Simulation summary

1. α-quartz SiO2 (space group P3221), F on O's site, charge -1: r2SCAN Bader charge of one Si atom 1.2 Å from the defect center 2.87 e, Bader charge of one Si atom 2.0 Å from the defect center 2.08 e, Bader charge of one O atom 2.2 Å from the defect center -1.61 e, Bader charge of one O atom 2.4 Å from the defect center -1.61 e, Bader charge of one O atom 2.6 Å from the defect center -1.62 e, Bader charge of one O atom 2.9 Å from the defect center -1.61 e
2. clean Si(100)-p(2×2) with buckled dimers, surface Si atom (bonded to 3 Si, and to Hf of the adsorbate; 0.1 Å below the adsorbate-free surface's top heavy atom; one of 2 alike) beside intact adsorbed HfCl4, coverage 0.85 per nm²: r2SCAN on r2SCAN+rVV10 geometries (remark: at best metastable, as a reacted form is lower) Bader atomic charge q(Si) in the electronic ground state 0.00 e, q_Bader(Si) with the core hole (hole charge included) -1.20 e